Simulation summary

Crystal; Space group; Case; Method; Remark; Enthalpy of formation [eV/atom]
AgInGa4Te8 (silver indium gallium telluride); C2, #5; -; WC; doubtful: it includes the strain energy of another functional's geometry; -0.26
intermetallic Ti3VCo4; P4/mmm, #123; -; SevenNet-0 (machine-learned potential); -; -0.35
La2Ti2O7 (lanthanum titanium oxide); C2/m, #12; -; vdW-DF2; doubtful: it includes the strain energy of another functional's geometry; -3.70
Hf2ZrS4Se2; Cm, #8; two-dimensional crystal, 1 layer thick; rVV10; -; -1.47
Sc2Co3Cu3Au; Cm; -; DFT (PBEsol); -; -0.30
InAl4Sb5 (indium aluminum antimonide); I-4, #82; -; DFT (PBEsol); -; -0.11
HfPdCuSi2 (hafnium palladium copper silicide); I-4m2, #119; -; DFT (PBEsol); -; -0.65